DFT results

| formula | case | method | remark | transition-state energy relative to the separated reactants [eV] |
|---|---|---|---|---|
| bare (100) face of TiN | reaction [C6H13S]* + Ru(tmm)(CO)3 → [C6H13S]Ru(tmm)(CO)2* + CO (Ru(tmm)(CO)3 = tricarbonyl(trimethylenemethane)ruthenium) at a full inhibitor layer of hexanethiol (bound by HexSH → C6H13S* + ½ H2; 5.6 per nm²), in-plane cell area 1.78 nm² | optB88-vdW//r²SCAN+rVV10 | not checked against measurements; from a constrained structure, not a true saddle | 6.47 |